Calculated properties

We ran vdW-DF-C09 on β′-NbRu (P = 5 GPa) and found that its mean Fermi velocity is 4.775 10⁵ m/s.
When L10 NiCu (No. 123) ((100) in-plane biaxial strain of +1.5%) is calculated with DFT-LDA, the mean Fermi velocity is 2.981 10⁵ m/s, the energy relative to the unstrained cell is 5.449 meV/atom and the mean in-plane stress, positive in tension is 5.285 GPa.
We ran DFT-LDA on moncheite (platinum ditelluride) (at the lattice parameters of VTe2) (remark: doubtful) and found that its mean Fermi velocity is 6.102 10⁵ m/s.
We ran PW91 on hcp Co (P63/mmc) (+1.6% biaxial strain in the (0001) plane) (remark: doubtful) and found that its mean Fermi velocity is 3.290 10⁵ m/s and its energy relative to the unstrained cell is 7.839 meV/atom.